First-principles data

cubic Eu3Sb5O12 (space group I-43m), neutral native O interstitial, 40-atom supercell, referenced to the pure elements by SevenNet-l3i5 (machine-learned potential) -> formation energy -0.69 eV
monoclinic In2AlGaO6 (space group Cm) by B3LYP -> calculated band gap Eg 3.70 eV
trigonal Ba2SrO3 (space group P-3m1), La atom occupying a Ba lattice site, 12.5% La doping by DFT (PBE) (remark: doubtful) -> total magnetic moment per cell 0.332 μ_B, highest spin moment of any atom 0.033 μ_B
Nb2CSn MAX phase (space group P6_3/mmc) by LAK -> DOS within ~0.4 eV of EF 0.450 states/eV per atom
tetragonal lithium fluoride (space group I4/mmm), biaxially strained by +0.5% in the (001) plane by DFT (PBE) -> calculated widest DOS gap near the Fermi level EF 8.852 eV, calculated gap between the highest occupied and lowest unoccupied levels 8.852 eV [experiment: unstrained LiF (Fm-3m): band gap = 13.7 eV (single crystal, optical absorption)]
η-AuSn4 (space group Ccce) by r2SCAN+rVV10 -> DOS within ~0.4 eV of EF 0.372 states/eV per atom
(110) chalcopyrite copper indium diselenide surface, 4.2 Å thick layer by DFT (PBE) -> conduction band minimum below the vacuum level 4.09 eV [experiment: CuInSe2 (I-42d): electron affinity = 4.58 eV]
3C-silicon carbide (space group F-43m), N atom occupying a C lattice site, 1/27 substitution by mBJ -> calculated widest DOS gap near the Fermi level EF 2.294 eV, calculated gap between the highest occupied and lowest unoccupied levels 0.000 eV [experiment: undoped SiC (3C, F-43m): band gap = 2.3 eV (indirect)]
monoclinic YScTa2O8 (space group P2) by SevenNet-0 (machine-learned potential) -> mean atomic volume 12.6 Å3/atom
monoclinic Ge13Si3 (space group Cm), neutral interstitial H atom, supercell of 32 atoms, under germanium-rich conditions by DFT (PBEsol) -> formation energy 0.96 eV
(11-20) rhombohedral In2GaAl2As5 surface (space group R3m), 8.3 Å thick layer by r2SCAN+rVV10 -> conduction band minimum below the vacuum level 3.94 eV
orthorhombic Ti2ZnSi (space group Pmmm) by DFT (PBEsol) -> DOS within ~0.2 eV of EF 0.773 states/eV per atom, Hill-averaged shear modulus GH 62.22 GPa, Hill Young's modulus EH 162.6 GPa, Poisson's ratio (Hill) 0.306, speed of sound (longitudinal, polycrystalline) 6.392 km s⁻¹, isotropic aggregate VS 3.376 km s⁻¹